Simulation summary

[hybrid DFT (HSE06)] MgO, Zn_i diffusion, path: the lowest for long-range travel, charge +2 (remark: not checked against measurements): lowest eigenvalue of the saddle-point elastic dipole tensor relative to the orientation-averaged ground state (positive for lattice expansion) = -15.6 eV, intermediate principal component of the activation elastic dipole, saddle point minus orientation-averaged ground state (positive if it expands the crystal) = 6.4 eV, maximum eigenvalue of the elastic dipole difference P_saddle − ⟨P_gs⟩, with ⟨ ⟩ the average over orientations (positive = expansive) = 11.2 eV
[DFT (r2SCAN)] C (Fd-3m), Ti migration by the interstitial mechanism, path: the lowest for long-range travel, charge 0 (remark: this method missed its lab check): lowest eigenvalue of the saddle-point elastic dipole tensor relative to the orientation-averaged ground state (positive for lattice expansion) = -50.2 eV, intermediate principal component of the activation elastic dipole, saddle point minus orientation-averaged ground state (positive if it expands the crystal) = 25.7 eV, maximum eigenvalue of the elastic dipole difference P_saddle − ⟨P_gs⟩, with ⟨ ⟩ the average over orientations (positive = expansive) = 25.7 eV
[DFT (r2SCAN)] InP, Al_i diffusion, path: the lowest for long-range travel, charge +3 (remark: this method missed its lab check): lowest eigenvalue of the saddle-point elastic dipole tensor relative to the orientation-averaged ground state (positive for lattice expansion) = -5.4 eV, intermediate principal component of the activation elastic dipole, saddle point minus orientation-averaged ground state (positive if it expands the crystal) = -3.3 eV, maximum eigenvalue of the elastic dipole difference P_saddle − ⟨P_gs⟩, with ⟨ ⟩ the average over orientations (positive = expansive) = 0.5 eV
[DFT (PBEsol)] Ir, Ir-vacancy-assisted migration of Ir-site Au, path: the lowest for long-range travel (remark: this method missed its lab check): lowest eigenvalue of the saddle-point elastic dipole tensor relative to the orientation-averaged ground state (positive for lattice expansion) = -2.1 eV, intermediate principal component of the activation elastic dipole, saddle point minus orientation-averaged ground state (positive if it expands the crystal) = 5.9 eV, maximum eigenvalue of the elastic dipole difference P_saddle − ⟨P_gs⟩, with ⟨ ⟩ the average over orientations (positive = expansive) = 20.4 eV
[hybrid DFT (HSE06)] theta-Al2O3 (C2/m), Ge migration by the interstitial mechanism, path: the lowest for long-range travel along one line, charge 0 (remark: not checked against measurements): lowest eigenvalue of the saddle-point elastic dipole tensor relative to the orientation-averaged ground state (positive for lattice expansion) = -7.3 eV, intermediate principal component of the activation elastic dipole, saddle point minus orientation-averaged ground state (positive if it expands the crystal) = -4.9 eV, maximum eigenvalue of the elastic dipole difference P_saddle − ⟨P_gs⟩, with ⟨ ⟩ the average over orientations (positive = expansive) = 5.8 eV
[hybrid DFT (HSE06)] AlN, B_i diffusion, path: the lowest for long-range travel within one plane, charge +3 (remark: not checked against measurements): lowest eigenvalue of the saddle-point elastic dipole tensor relative to the orientation-averaged ground state (positive for lattice expansion) = -6.3 eV, intermediate principal component of the activation elastic dipole, saddle point minus orientation-averaged ground state (positive if it expands the crystal) = 1.4 eV, maximum eigenvalue of the elastic dipole difference P_saddle − ⟨P_gs⟩, with ⟨ ⟩ the average over orientations (positive = expansive) = 11.7 eV
[DFT (PBEsol)] tetragonal GeO2, Ge-vacancy-assisted migration of Ge-site Ti, path: the lowest for long-range travel along one line, charge -4 (remark: a rival form or path lies close; not checked against measurements): lowest eigenvalue of the saddle-point elastic dipole tensor relative to the orientation-averaged ground state (positive for lattice expansion) = -4.8 eV, intermediate principal component of the activation elastic dipole, saddle point minus orientation-averaged ground state (positive if it expands the crystal) = 0.8 eV, maximum eigenvalue of the elastic dipole difference P_saddle − ⟨P_gs⟩, with ⟨ ⟩ the average over orientations (positive = expansive) = 16.4 eV
[DFT (r2SCAN)] GaN, Ga-vacancy-assisted migration of Ga-site In, path: the lowest for long-range travel within one plane, charge -3 (remark: a rival form or path lies close; not checked against measurements): lowest eigenvalue of the saddle-point elastic dipole tensor relative to the orientation-averaged ground state (positive for lattice expansion) = -11.8 eV, intermediate principal component of the activation elastic dipole, saddle point minus orientation-averaged ground state (positive if it expands the crystal) = -3.5 eV, maximum eigenvalue of the elastic dipole difference P_saddle − ⟨P_gs⟩, with ⟨ ⟩ the average over orientations (positive = expansive) = 5.3 eV
[DFT (PBEsol)] cubic BAs, O_i diffusion, path: the lowest for long-range travel, charge 0 (remark: not checked against measurements): lowest eigenvalue of the saddle-point elastic dipole tensor relative to the orientation-averaged ground state (positive for lattice expansion) = -17.0 eV, intermediate principal component of the activation elastic dipole, saddle point minus orientation-averaged ground state (positive if it expands the crystal) = -0.8 eV, maximum eigenvalue of the elastic dipole difference P_saddle − ⟨P_gs⟩, with ⟨ ⟩ the average over orientations (positive = expansive) = 12.6 eV
[hybrid DFT (HSE06)] CuAu-I ordered In0.5Ga0.5As (P-4m2), Li_i diffusion, an ordered alloy, path: the lowest for long-range travel within one plane, charge +1 (remark: a rival form or path lies close; not checked against measurements): lowest eigenvalue of the saddle-point elastic dipole tensor relative to the orientation-averaged ground state (positive for lattice expansion) = -0.5 eV, intermediate principal component of the activation elastic dipole, saddle point minus orientation-averaged ground state (positive if it expands the crystal) = 1.1 eV, maximum eigenvalue of the elastic dipole difference P_saddle − ⟨P_gs⟩, with ⟨ ⟩ the average over orientations (positive = expansive) = 2.0 eV
[DFT (r2SCAN)] cubic BN, N-vacancy-assisted migration of N-site As, path: the lowest for long-range travel, charge +1 (remark: not checked against measurements): lowest eigenvalue of the saddle-point elastic dipole tensor relative to the orientation-averaged ground state (positive for lattice expansion) = -9.2 eV, intermediate principal component of the activation elastic dipole, saddle point minus orientation-averaged ground state (positive if it expands the crystal) = -0.1 eV, maximum eigenvalue of the elastic dipole difference P_saddle − ⟨P_gs⟩, with ⟨ ⟩ the average over orientations (positive = expansive) = 37.4 eV
[DFT (PBEsol)] MnP-type NiSi (Pnma), Ag migration by the vacancy mechanism, path: the lowest for long-range travel, on Ni's site, paired with a vacancy of Ni (remark: a rival form or path lies close; not checked against measurements): lowest eigenvalue of the saddle-point elastic dipole tensor relative to the orientation-averaged ground state (positive for lattice expansion) = 3.3 eV, intermediate principal component of the activation elastic dipole, saddle point minus orientation-averaged ground state (positive if it expands the crystal) = 5.8 eV, maximum eigenvalue of the elastic dipole difference P_saddle − ⟨P_gs⟩, with ⟨ ⟩ the average over orientations (positive = expansive) = 8.0 eV